Relaxed structures from a DFT study of the reaction W-O + H2O → W-OH + H-O of one molecule with one W-O bond in amorphous WO3

They can include metastable forms, forms that only their symmetry keeps from distorting, and reference structures, such as a clean host or a free molecule. Many lattices were held, and may come from another functional. Learned potentials proposed many of the starting structures, and made any amorphous part.

A cell of the film with the gas or its products, at a minimum along the reaction's path (2 H, 82 O and 27 W atoms), relaxed in r2SCAN+rVV10:
111
Lattice="11.4241 1.3302 -2.0647 1.1292 13.9252 0.4156 -1.9872 0.5118 13.5165" pbc="T T T"
O 6.927 12.039 -0.642
O 8.82 2.586 -0.373
O 4.669 6.141 -0.215
O 9.623 11.371 -0.046
O 8.635 13.981 -0.023
W 7.504 1.737 0.287
O 1.944 10.465 0.261
O 6.794 8.492 0.388
W 1.665 8.476 0.648
O 4.668 12.586 0.674
W 5.433 9.448 0.797
O 2.287 6.729 1.039
O 6.459 2.927 1.328
W 4.116 6.251 1.383
O 4.096 8.388 1.388
H 6.52 7.043 1.687
O 8.278 1.216 1.945
O 4.268 4.542 1.938
O 5.966 10.68 2.032
O 4.176 1.956 2.058
O 5.803 6.71 2.263
O 6.622 13.44 2.251
O 1.7 9.199 2.388
W 5.22 12.473 2.392
O 0.794 11.806 2.792
W 5.462 3.195 2.931
O 1.485 2.291 2.983
O 3.538 11.182 3.088
H 6.177 5.641 3.174
O 4.052 13.712 3.194
O 9.972 9.64 3.267
W 2.954 1.564 3.416
O 3.276 6.449 3.521
W 1.868 10.709 3.514
O 6.258 4.699 3.579
O 6.654 2.079 3.747
O 10.423 6.107 3.927
O 10.771 13.715 4.165
W 9.498 15.017 4.213
O 9.472 2.367 4.325
O 4.132 2.912 4.253
O 5.962 11.93 4.34
O 8.25 13.44 4.498
O 0.65 6.687 4.634
O 1.115 9.373 4.728
W 2.464 5.985 4.998
O 1.547 4.347 5.053
O 2.832 0.938 5.212
O 1.865 11.602 5.335
O 8.55 10.94 5.38
W 7.188 12.374 5.535
W 0.197 8.132 5.684
O 3.867 5.145 5.959
O 0.535 2.119 6.165
O 2.513 7.339 6.211
W 10.135 11.433 6.207
O 6.392 13.988 6.176
O 9.092 15.073 6.252
W 0.369 3.956 6.57
W 3.955 0.978 6.733
O 0.104 9.961 6.983
W 1.157 11.801 6.991
O 8.937 12.718 7.033
O 3.305 2.764 7.123
O 6.522 11.538 7.085
O 1.441 13.553 7.294
O 0.286 7.404 7.441
O 10.479 10.293 7.408
O 1.502 5.026 7.591
W 9.958 14.332 7.608
W 3.988 4.442 7.695
W -0.092 1.32 7.839
O 5.673 4.313 7.807
O 5.368 1.507 7.915
O 2.429 11.139 8.021
O -0.535 3.108 8.117
O 4.389 13.686 8.106
O 3.589 6.135 8.433
W 1.887 6.996 8.416
O -0.166 11.725 8.632
O 2.576 8.665 8.75
O 1.331 1.292 8.759
O 7.833 10.142 9.026
O 4.935 10.476 8.975
W 6.602 11.302 9.013
O 7.313 13.055 9.007
O 9.101 15.048 8.99
O 10.461 12.865 9.072
O -0.043 14.194 9.474
O 3.655 3.733 9.563
W 3.234 10.177 9.822
O 1.239 6.563 9.918
W 7.237 14.71 9.914
O 6.338 2.597 10.228
O 1.497 10.431 10.501
O 3.5 11.98 10.631
W 4.924 3.596 10.85
O 5.732 14.422 10.757
O 6.496 11.674 10.911
O 3.856 9.179 11.043
O 5.476 5.161 11.204
O 8.103 13.773 11.369
O 9.45 10.095 11.816
O 3.255 14.57 11.824
W 0.479 10.987 12.006
O 1.302 12.648 11.997
W 3.204 12.924 12.21
O 4.257 2.825 12.355
O 0.393 9.079 12.405
W 6.77 12.843 12.379
O 2.702 10.78 12.907

A cell of the film after the reaction (2 H, 82 O and 27 W atoms), relaxed in r2SCAN+rVV10:
111
Lattice="11.4241 1.3302 -2.0647 1.1292 13.9252 0.4156 -1.9872 0.5118 13.5165" pbc="T T T"
O 6.933 12.052 -0.623
O 8.824 2.609 -0.343
O 4.652 6.118 -0.199
O 9.632 11.396 -0.027
O 8.634 14.003 -0.013
W 7.503 1.758 0.301
O 1.952 10.466 0.275
O 6.785 8.477 0.404
W 1.662 8.477 0.656
O 4.668 12.578 0.692
W 5.425 9.435 0.812
O 2.268 6.724 1.044
O 6.451 2.935 1.347
W 4.094 6.238 1.396
O 4.077 8.377 1.385
H 6.5 7.026 1.701
O 8.271 1.22 1.959
O 4.246 4.532 1.962
O 4.175 1.942 2.079
O 5.956 10.662 2.052
O 5.778 6.706 2.279
O 6.622 13.419 2.272
O 1.694 9.197 2.397
W 5.217 12.457 2.41
O 0.803 11.816 2.798
O 1.48 2.274 2.999
W 5.452 3.189 2.953
O 3.535 11.167 3.11
H 6.15 5.64 3.197
O 4.05 13.697 3.214
O 9.943 9.62 3.311
W 2.949 1.549 3.435
O 3.259 6.459 3.524
W 1.859 10.706 3.526
O 6.235 4.699 3.604
O 6.651 2.08 3.764
O 10.424 6.112 3.955
O 10.77 13.713 4.174
W 9.497 15.015 4.226
O 9.472 2.364 4.336
O 4.124 2.897 4.276
O 5.961 11.92 4.363
O 8.25 13.437 4.514
O 0.637 6.691 4.657
O 1.054 9.381 4.721
W 2.454 5.995 5.006
O 1.541 4.352 5.063
O 2.821 0.927 5.232
O 1.864 11.587 5.35
O 8.546 10.938 5.405
W 7.187 12.373 5.553
W 0.174 8.135 5.705
O 3.86 5.149 5.958
O 0.532 2.122 6.175
O 2.514 7.351 6.215
W 10.133 11.433 6.227
O 6.389 13.993 6.186
O 9.093 15.073 6.264
W 0.374 3.959 6.585
W 3.954 0.977 6.746
O 0.099 9.955 6.999
W 1.155 11.799 7.005
O 3.302 2.766 7.132
O 6.52 11.547 7.106
O 8.938 12.72 7.053
O 1.441 13.551 7.299
O 10.48 10.295 7.43
O 0.292 7.403 7.461
O 1.512 5.028 7.604
W 9.958 14.335 7.623
W 3.989 4.445 7.693
W -0.089 1.319 7.849
O 5.674 4.312 7.794
O 5.368 1.513 7.926
O 2.428 11.142 8.037
O -0.524 3.107 8.136
O 4.398 13.684 8.124
O 3.6 6.142 8.431
W 1.898 6.999 8.428
O -0.167 11.725 8.643
O 1.336 1.283 8.765
O 2.583 8.671 8.76
O 7.836 10.154 9.047
O 4.938 10.481 8.996
W 6.603 11.312 9.035
O 7.314 13.065 9.025
O 9.103 15.058 9.001
O 10.462 12.873 9.087
O -0.04 14.194 9.484
O 3.662 3.746 9.566
W 3.236 10.18 9.837
O 1.261 6.563 9.933
W 7.237 14.722 9.926
O 6.343 2.611 10.237
O 1.499 10.438 10.514
O 3.505 11.984 10.649
O 5.733 14.439 10.772
W 4.93 3.615 10.854
O 6.5 11.687 10.932
O 3.852 9.178 11.059
O 5.488 5.181 11.196
O 8.105 13.789 11.383
O 9.446 10.111 11.816
O 3.255 14.573 11.844
W 0.481 10.992 12.019
O 1.306 12.65 12.014
W 3.209 12.926 12.228
O 4.266 2.854 12.365
O 0.394 9.083 12.414
W 6.775 12.861 12.397
O 2.71 10.78 12.921

A cell of the film with the gas or its products, at a minimum along the reaction's path (2 H, 82 O and 27 W atoms), relaxed in r2SCAN+rVV10:
111
Lattice="13.3709 -1.4436 -0.6375 -1.4466 11.2492 -0.8458 -0.6031 -0.8131 14.2125" pbc="T T T"
O 11.437 9.294 -1.377
O 10.547 6.739 -0.87
O 8.648 8.627 -0.813
O 6.316 4.708 -0.641
O 1.826 6.712 -0.649
H -1.153 10.164 -0.589
O 11.184 0.495 -0.536
W 5.388 8.463 -0.475
O 12.493 4.661 -0.433
O -0.114 8.557 -0.314
W 1.663 8.716 -0.054
O 3.661 8.388 0.118
O 2.134 1.946 0.343
O 6.159 7.152 0.261
O 6.154 9.949 0.319
W 7.261 0.487 0.486
O 1.703 10.448 0.529
O 4.575 2.79 0.782
W 3.806 1.099 1.09
O 5.549 0.526 1.414
O 8.199 1.362 1.586
O 1.56 8.193 1.897
O 5.584 7.8 2.726
O 3.206 1.378 2.795
O 3.348 9.876 3.303
W 1.775 9.24 3.38
O 0.674 10.695 3.408
O 6.632 5.578 4.307
W 5.76 7.292 4.334
O 2.957 3.357 4.387
O 4.167 6.058 4.469
W 2.329 1.398 4.582
O 0.686 1.798 4.787
O 7.392 8.029 4.879
O 1.572 8.29 4.9
O 4.788 8.654 5.289
O 7.869 3.321 5.392
W 3.474 4.675 5.464
O 1.884 5.749 5.527
W 7.055 4.701 5.925
O 5.173 4.147 5.967
O -0.562 6.847 5.987
O 3.066 1.249 6.127
O 8.385 5.988 6.198
W 1.037 7.12 6.473
O 5.8 6.75 6.617
W 7.971 7.821 6.724
O 9.486 8.581 6.801
O 3.137 7.615 7.13
W 4.783 8.286 7.136
O 2.847 4.202 7.166
O 6.72 9.056 7.214
O 0.717 8.788 7.393
O 7.154 4.481 7.888
O 4.477 9.98 7.902
O 1.104 5.978 8.015
O 8.1 0.677 8.404
O 0.535 3.295 8.388
O 7.783 6.987 8.523
O 11.882 3.985 8.673
W 1.792 4.376 8.738
W 0.068 9.798 8.815
O 5.152 7.695 9.015
O 9.636 5.298 9.077
O 5.317 1.214 9.178
O 2.775 0.005 9.258
O -0.997 8.179 9.31
O 3.013 2.834 9.378
W 7.763 5.363 9.377
O 3.408 5.61 9.384
O 0.143 -0.469 9.47
W 11.477 5.417 9.529
W 7.079 0.037 9.593
W 3.773 1.346 10.044
O 5.961 5.501 10.116
W 4.522 6.628 10.311
O 7.949 3.756 10.385
O 3.136 8.131 10.492
O 0.776 9.764 10.488
O 8.125 -0.985 10.621
O 1.364 4.661 10.637
O 7.222 1.375 10.96
O 4.543 -0.272 11.148
O 8.12 6.298 11.126
O 10.752 6.46 11.083
O 8.871 8.926 11.071
W 2.588 9.616 11.381
O 9.759 0.913 11.478
O 2.205 1.316 11.529
O 4.623 2.306 11.525
W 8.642 2.481 11.551
O 10.191 3.628 11.647
O -0.876 6.218 11.69
O 3.386 5.707 11.931
O 5.258 7.391 11.958
W 9.154 7.288 12.199
W 9.543 -0.715 12.39
W 1.935 4.754 12.389
W 11.293 4.862 12.544
O 1.448 8.391 12.474
O -0.34 0.568 12.568
O 3.982 9.544 12.551
O 0.463 3.311 12.714
W 1.022 1.595 12.846
H 12.535 -2.045 13.042
O 8.127 2.726 13.144
O 2.946 3.433 13.2
O 7.96 -0.71 13.305
W 4.759 2.525 13.341
O 3.311 -0.294 13.528
O 5.946 1.087 13.629

A cell of the film with the gas or its products, at a minimum along the reaction's path (2 H, 82 O and 27 W atoms), relaxed in r2SCAN+rVV10:
111
Lattice="13.3709 -1.4436 -0.6375 -1.4466 11.2492 -0.8458 -0.6031 -0.8131 14.2125" pbc="T T T"
O 11.114 9.406 -1.275
O 10.525 6.664 -0.887
O 8.527 8.541 -0.667
O 11.115 0.577 -0.569
O 6.28 4.679 -0.622
W 5.334 8.446 -0.455
O 12.388 4.555 -0.423
O -0.125 8.417 -0.347
W 1.626 8.7 -0.06
O 3.596 8.377 0.127
O 2.06 1.929 0.319
O 6.071 7.109 0.266
O 6.078 9.922 0.371
O 1.61 10.439 0.506
W 7.183 0.469 0.557
O 4.499 2.771 0.787
W 3.703 1.092 1.085
O 5.447 0.504 1.423
O 8.085 1.341 1.688
O 1.511 8.196 1.896
O 5.713 7.769 2.739
O 3.126 1.378 2.79
O 3.392 9.831 3.23
W 1.807 9.235 3.37
O 0.734 10.706 3.468
O 3.089 3.337 4.417
O 6.74 5.591 4.383
W 5.863 7.287 4.357
O 4.262 6.05 4.487
W 2.439 1.4 4.664
O 7.466 8.068 4.918
O 1.644 8.28 4.89
O 0.833 1.82 5.039
O 4.853 8.658 5.278
O 7.993 3.365 5.544
W 3.583 4.672 5.488
O 1.974 5.734 5.526
O -0.485 6.805 5.942
O 5.27 4.17 6.026
W 7.158 4.747 6.039
O 3.315 1.207 6.129
O 8.481 6.056 6.26
W 1.105 7.104 6.444
O 5.868 6.78 6.655
W 8.043 7.885 6.766
O 9.534 8.689 6.814
O 3.186 7.624 7.114
W 4.827 8.31 7.12
O 2.919 4.202 7.181
O 6.757 9.089 7.252
O 0.732 8.764 7.374
O 4.478 10.009 7.856
O 7.214 4.595 7.975
O 1.174 5.994 8.007
O 0.57 3.315 8.339
O 8.086 0.719 8.434
O 12.01 3.982 8.399
O 7.91 7.059 8.573
W 1.829 4.382 8.725
W 0.071 9.766 8.791
O 5.149 7.746 9.029
O 9.729 5.25 9.146
O 2.758 -0.011 9.249
O 5.278 1.225 9.172
O -0.971 8.138 9.32
O 0.132 -0.526 9.428
O 2.997 2.825 9.388
W 11.544 5.271 9.41
O 3.471 5.598 9.399
W 7.797 5.485 9.511
W 7.018 0.089 9.586
W 3.737 1.333 10.054
O 6.02 5.617 10.185
W 4.507 6.693 10.323
O 7.933 3.819 10.416
O 3.108 8.122 10.508
O 0.749 9.751 10.48
O 1.374 4.678 10.615
O 8.008 -0.934 10.663
O 7.141 1.437 10.96
O 4.526 -0.29 11.144
O 8.291 6.371 11.148
O 10.896 6.683 11.083
O 8.626 8.943 11.146
O 9.687 0.944 11.425
W 2.548 9.625 11.397
O 2.161 1.292 11.505
O 4.58 2.273 11.543
W 8.586 2.494 11.546
O 10.16 3.644 11.613
O -0.958 6.127 11.62
O 3.385 5.714 11.95
H -1.723 8.718 11.891
O 5.237 7.43 11.986
W 9.427 -0.667 12.403
W 1.937 4.744 12.376
W 9.165 7.406 12.419
O -0.4 0.569 12.518
O 1.399 8.376 12.464
W 11.265 4.804 12.573
O 3.923 9.532 12.579
O 0.434 3.302 12.663
W 0.964 1.581 12.81
H 12.361 -1.955 13.228
O 8.12 2.717 13.161
O 2.915 3.416 13.198
O 7.88 -0.686 13.386
W 4.72 2.498 13.36
O 3.257 -0.299 13.509
O 1.2 5.863 13.549
O 5.897 1.073 13.674

A cell of the film after the reaction (2 H, 82 O and 27 W atoms), relaxed in r2SCAN+rVV10:
111
Lattice="13.3709 -1.4436 -0.6375 -1.4466 11.2492 -0.8458 -0.6031 -0.8131 14.2125" pbc="T T T"
O 11.085 9.338 -1.222
O 10.489 6.616 -0.864
O 8.468 8.529 -0.65
O 6.27 4.688 -0.63
O 11.141 0.421 -0.503
W 5.293 8.459 -0.483
O 12.414 4.553 -0.447
O -0.159 8.425 -0.367
H 12.312 -0.992 -0.112
W 1.593 8.723 -0.099
O 3.555 8.4 0.099
O 1.969 1.881 0.221
O 6.007 7.115 0.248
O 6.021 9.925 0.373
O 1.557 10.463 0.459
W 7.104 0.48 0.585
O 4.422 2.783 0.735
W 3.609 1.119 1.024
O 5.37 0.524 1.402
O 7.995 1.342 1.734
O 1.491 8.227 1.866
O 3.038 1.417 2.729
O 5.839 7.77 2.746
O 3.415 9.821 3.183
W 1.823 9.25 3.34
O 0.765 10.731 3.448
O 3.115 3.359 4.375
O 6.796 5.582 4.398
W 5.934 7.283 4.365
O 4.318 6.061 4.465
W 2.468 1.425 4.641
O 1.663 8.301 4.864
O 7.53 8.049 4.964
O 0.876 1.836 5.084
O 4.914 8.665 5.268
W 3.615 4.686 5.456
O 2.015 5.759 5.487
O 8.023 3.34 5.562
O -0.455 6.805 5.893
O 5.292 4.161 6.002
O 3.402 1.228 6.069
W 7.183 4.72 6.053
O 8.503 6.024 6.31
W 1.128 7.115 6.41
O 5.883 6.774 6.661
W 8.068 7.853 6.823
O 9.569 8.636 6.909
O 2.937 4.215 7.142
O 3.204 7.652 7.089
W 4.854 8.315 7.106
O 6.789 9.075 7.28
O 0.724 8.766 7.351
O 4.509 10.012 7.855
O 7.197 4.556 7.986
O 1.196 6.003 7.966
O 0.58 3.331 8.3
O 12.025 4.094 8.338
O 8.131 0.712 8.5
O 7.888 7.019 8.618
W 1.846 4.388 8.688
W 0.065 9.795 8.745
O 5.163 7.745 9.021
O 2.805 -0.004 9.204
O 5.32 1.237 9.168
O 9.712 5.234 9.176
O 0.181 -0.438 9.321
O 3.021 2.837 9.34
O -1.041 8.246 9.319
W 11.52 5.332 9.391
O 3.471 5.615 9.368
W 7.754 5.435 9.539
W 7.035 0.072 9.621
W 3.758 1.345 10.015
O 5.99 5.591 10.196
W 4.49 6.711 10.311
O 7.924 3.758 10.411
O 0.756 9.79 10.432
O 3.101 8.14 10.477
O 1.382 4.695 10.57
O 8.011 -0.958 10.709
O 7.14 1.401 11.015
O 4.547 -0.272 11.121
O 10.849 6.707 11.123
O 8.258 6.282 11.191
O 8.549 8.878 11.182
H 11.542 7.368 11.294
O 2.17 1.32 11.447
W 2.535 9.648 11.363
O 9.682 0.91 11.535
O 4.587 2.297 11.516
W 8.577 2.47 11.59
O 10.145 3.612 11.639
O -1.003 6.144 11.589
O 3.362 5.771 11.923
O 5.239 7.453 11.965
O -0.464 0.671 12.284
W 1.921 4.772 12.341
O 1.368 8.394 12.424
W 9.402 -0.718 12.461
W 9.11 7.349 12.454
O 0.436 3.337 12.607
W 11.249 4.8 12.565
O 3.901 9.542 12.561
W 0.911 1.592 12.701
O 8.091 2.743 13.19
O 2.922 3.472 13.162
W 4.7 2.517 13.331
O 7.864 -0.667 13.438
O 3.241 -0.284 13.461
O 1.173 5.885 13.512
O 5.864 1.088 13.678

A cell of the film after the gas was taken out (81 O and 27 W atoms), relaxed in r2SCAN+rVV10:
108
Lattice="13.3709 -1.4436 -0.6375 -1.4466 11.2492 -0.8458 -0.6031 -0.8131 14.2125" pbc="T T T"
O 10.463 9.109 -0.845
W 5.006 8.301 -0.666
O 6.48 4.541 -0.589
O 1.656 6.686 -0.626
O 10.905 0.489 -0.516
O 12.222 4.41 -0.313
O -0.293 8.314 -0.332
W 1.434 8.763 -0.098
O 5.734 6.972 0.081
O 3.338 8.427 0.151
O 5.844 9.723 0.196
O 1.932 1.914 0.279
W 7.036 0.299 0.439
O 1.368 10.505 0.436
O 4.41 2.753 0.686
W 3.571 1.121 1.066
O 5.28 0.431 1.322
O 7.957 1.095 1.611
O 1.325 8.259 1.88
O 6.187 7.357 2.716
O 3.073 1.417 2.78
O 3.395 9.753 3.093
W 1.793 9.234 3.335
O 2.218 -0.51 4.351
O 3.172 3.322 4.428
W 6.135 7.038 4.378
O 4.422 5.922 4.49
O 6.88 5.322 4.603
W 2.515 1.404 4.72
O 1.695 8.265 4.846
O 7.693 7.813 5.029
O 5.066 8.511 5.128
O 0.952 1.845 5.232
W 3.632 4.649 5.519
O 2.059 5.746 5.517
O -0.413 6.826 5.905
O 7.951 3.119 5.952
O 3.491 1.195 6.116
O 5.243 4.104 6.229
W 7.163 4.558 6.353
W 1.172 7.123 6.428
O 8.515 5.843 6.535
O 5.917 6.699 6.712
W 8.106 7.704 6.941
O 3.261 7.646 7.002
W 4.92 8.301 6.966
O 9.634 8.428 7.088
O 2.828 4.163 7.18
O 6.846 9.006 7.216
O 0.803 8.819 7.31
O 4.549 10.017 7.657
O 1.201 6.043 8
O 8.147 0.665 8.333
O 11.821 4.187 8.289
O 7.173 4.49 8.271
O 0.503 3.419 8.538
W -0.022 9.823 8.63
O 7.786 7.007 8.745
W 1.852 4.424 8.751
O 5.131 7.811 8.964
O 0.175 -0.362 9.055
O 5.287 1.216 9.138
O -1.14 8.327 9.114
O 2.753 0.071 9.205
O 3.017 2.893 9.404
W 11.456 5.455 9.358
O 3.425 5.657 9.434
W 7.023 0.098 9.465
O 9.667 5.388 9.462
W 7.568 5.518 9.82
W 3.739 1.363 10.025
O 5.831 5.629 10.299
W 4.346 6.926 10.269
O 2.938 8.2 10.374
O 0.608 9.839 10.357
O 7.911 -0.969 10.579
O 1.433 4.806 10.686
O 7.23 1.477 10.822
O 7.924 3.96 10.816
O 11.053 7.258 10.948
O 8.72 8.984 10.986
O 4.435 -0.242 11.139
O 9.684 0.793 11.361
O 8.026 6.534 11.373
W 2.306 9.709 11.351
O 2.186 1.394 11.505
O 4.642 2.317 11.506
O 10.344 3.312 11.524
W 8.656 2.424 11.577
O -1.071 6.31 11.551
W 9.581 7.475 11.891
O 5.229 7.582 11.851
O 3.267 6.141 12.137
O -0.495 0.767 12.284
W 9.338 -0.724 12.358
W 1.943 4.866 12.43
O 1.183 8.383 12.402
O 3.688 9.454 12.51
W 11.263 4.598 12.572
O 0.529 3.384 12.727
W 0.91 1.615 12.753
O 9.872 5.676 12.905
O 8.28 2.435 13.23
O 3.104 3.671 13.167
O 7.729 -0.841 13.266
W 4.76 2.502 13.318
O 3.085 -0.289 13.442
O 5.794 0.966 13.606

A cell of the film with the gas or its products, at a minimum along the reaction's path (2 H, 82 O and 27 W atoms), relaxed in r2SCAN+rVV10:
111
Lattice="11.4241 1.3302 -2.0647 1.1292 13.9252 0.4156 -1.9872 0.5118 13.5165" pbc="T T T"
O 11.468 9.251 -1.289
O 8.657 2.713 -0.576
O 6.855 12.075 -0.539
O 5.089 6.11 0.006
O 4.301 9.665 -0.036
O 9.534 11.29 0.031
O 8.631 13.956 0.072
O 7.008 8.832 0.238
O 1.564 10.362 0.192
W 7.468 1.736 0.261
W 1.653 8.438 0.676
O 4.585 12.497 0.785
O 2.685 6.912 1.02
O 6.326 2.913 1.149
W 5.589 9.192 1.108
W 4.298 6.022 1.506
O 3.834 4.271 1.567
O 8.276 1.417 1.931
O 4.284 1.84 2.134
O 5.082 7.762 2.138
O 5.958 10.657 2.163
O 6.634 13.385 2.228
O 2.071 9.21 2.36
W 5.24 12.435 2.498
W 5.348 3.371 2.731
O 5.715 5.168 2.747
O 0.881 11.724 2.706
O 1.537 2.252 2.96
O 9.965 9.591 3.331
O 3.603 11.241 3.292
O 4.137 13.738 3.337
W 3.012 1.61 3.499
O 3.225 6.209 3.522
W 1.93 10.686 3.543
O 6.72 2.563 3.668
W 8.3 1.306 3.829
O 4.094 3.151 4.123
O 10.396 6.22 4.062
O 10.658 13.887 4.223
O 9.457 2.515 4.385
O 5.964 12.025 4.412
O 8.102 13.734 4.515
O 1.042 9.366 4.647
O 0.635 6.653 4.658
W 2.456 5.904 5.055
O 1.502 4.316 5.183
O 2.898 1.174 5.338
O 8.524 11.133 5.253
O 1.784 11.626 5.353
W 7.18 12.537 5.59
W 0.206 8.109 5.674
O 3.871 5.149 6.035
W 10.101 11.538 6.129
O 2.508 7.346 6.188
O 0.535 2.201 6.28
O 6.356 14.102 6.302
O 9.029 15.255 6.289
W 0.312 4.044 6.738
W 3.964 1.071 6.915
O 0.066 10.06 6.926
W 1.107 11.873 7.012
O 8.879 12.841 6.952
O 6.532 11.621 7.104
O 10.361 10.357 7.312
O 1.398 13.635 7.306
O 3.385 2.885 7.359
O 0.335 7.524 7.473
O 5.891 4.457 7.633
W 9.897 14.422 7.601
O 1.443 5.139 7.685
W 4.205 4.53 7.783
W -0.093 1.365 7.895
O 5.367 1.514 8.094
O 2.352 11.234 8.071
O -0.577 3.155 8.231
O 4.349 13.744 8.204
O 3.659 6.216 8.428
W 1.951 7.085 8.413
O -0.21 11.794 8.633
O 2.643 8.755 8.716
O 1.315 1.335 8.84
O 4.872 10.621 9.013
W 6.593 11.376 9.036
O 10.41 12.876 8.986
O 9.093 15.064 9.03
O 7.792 10.175 9.068
O 7.372 13.045 9.112
O -0.068 14.239 9.518
O 4.261 4.004 9.709
O 1.324 6.7 9.939
W 3.233 10.21 9.907
W 7.245 14.742 10.123
H 7.844 4.299 10.334
O 6.484 2.469 10.41
O 7.088 4.864 10.559
O 1.458 10.323 10.589
O 3.418 11.915 10.84
O 5.723 14.363 10.885
O 6.421 11.639 10.986
H 7.362 5.652 11.054
O 3.885 9.166 11.066
W 5.266 3.873 11.212
O 8.097 13.68 11.492
O 3.082 14.538 11.929
O 5.091 5.385 11.987
W 0.302 10.848 11.993
O 4.291 2.721 12.231
O 1.279 12.397 12.197
O 0.058 8.962 12.332
W 6.712 12.771 12.439
W 3.118 12.918 12.397

A cell of the film with the gas or its products, at a minimum along the reaction's path (2 H, 82 O and 27 W atoms), relaxed in r2SCAN+rVV10:
111
Lattice="11.4241 1.3302 -2.0647 1.1292 13.9252 0.4156 -1.9872 0.5118 13.5165" pbc="T T T"
O 11.599 9.326 -1.245
O 7.011 12.1 -0.605
O 8.958 2.534 -0.483
O 9.74 11.315 -0.075
O 4.398 9.67 -0.028
O 8.839 13.939 0.025
O 5.279 6.421 0.093
W 7.639 1.74 0.211
O 1.689 10.419 0.193
O 7.115 8.812 0.258
W 1.783 8.499 0.696
O 4.764 12.534 0.713
O 6.678 3.153 1.129
O 2.808 6.964 1.09
W 5.699 9.213 1.115
O 4.07 4.395 1.432
W 4.429 6.132 1.595
O 8.34 1.366 1.946
O 4.619 1.935 2.018
O 6.1 10.699 2.11
O 6.849 13.396 2.149
O 5.185 7.875 2.266
O 2.229 9.282 2.361
W 5.424 12.499 2.431
O 1.797 2.398 2.721
W 5.655 3.456 2.672
O 5.871 5.283 2.775
O 0.985 11.749 2.755
O 10.172 9.647 3.197
O 3.739 11.36 3.242
O 4.35 13.862 3.151
W 3.245 1.746 3.314
O 3.432 6.203 3.544
W 2.098 10.75 3.555
O 6.914 2.644 3.69
O 4.26 3.261 3.984
O 10.547 6.164 3.959
O 10.825 13.86 4.188
W 9.584 15.187 4.218
O 6.096 12.07 4.349
O 9.615 2.475 4.378
O 8.255 13.732 4.494
O 0.836 6.65 4.63
O 1.328 9.362 4.688
O 3.044 1.189 5.111
O 1.679 4.299 5.146
W 2.635 5.881 5.072
O 8.65 11.137 5.228
O 1.952 11.652 5.367
W 0.39 8.116 5.63
W 7.295 12.54 5.565
O 4.016 5.132 6.106
W 10.226 11.537 6.111
O 2.65 7.307 6.228
O 6.481 14.117 6.237
O 0.659 2.164 6.25
O 9.158 15.242 6.255
W 0.449 3.997 6.676
W 3.996 1.076 6.75
O 0.202 10.05 6.916
O 8.995 12.831 6.947
W 1.242 11.865 7.019
O 6.621 11.635 7.054
O 3.345 2.825 7.173
O 10.491 10.357 7.295
O 1.528 13.62 7.333
O 0.42 7.488 7.424
O 1.588 5.096 7.645
W 9.99 14.424 7.596
W -0.006 1.356 7.89
W 4.064 4.451 7.875
O 5.355 1.539 8
O 5.739 4.292 8.044
O 4.338 13.751 8.005
O 2.476 11.207 8.085
O -0.468 3.161 8.175
W 2.003 7.072 8.424
O 3.688 6.171 8.543
O -0.096 11.792 8.619
O 2.703 8.728 8.737
O 1.395 1.348 8.848
O 7.916 10.245 9.018
O 4.983 10.583 8.977
W 6.674 11.398 9.016
O 10.539 12.925 8.993
O 7.38 13.122 9.025
O 9.138 15.104 8.978
O 0.032 14.239 9.523
O 3.49 3.705 9.609
O 1.332 6.663 9.928
W 3.34 10.204 9.895
W 7.244 14.794 10.005
H 7.297 3.093 10.246
O 6.512 2.536 10.329
O 1.575 10.329 10.595
O 3.553 11.913 10.798
O 6.527 11.688 10.917
O 5.769 14.447 10.853
O 3.993 9.155 11.053
W 3.312 3.813 11.424
O 8.174 13.73 11.356
O 1.673 3.752 11.859
O 3.974 5.416 11.861
O 3.229 14.57 11.863
W 0.432 10.887 11.998
O 1.434 12.418 12.168
W 3.278 12.949 12.344
O 4.249 2.573 12.384
O 0.173 8.998 12.353
W 6.88 12.828 12.394
H 3.685 6.162 12.556
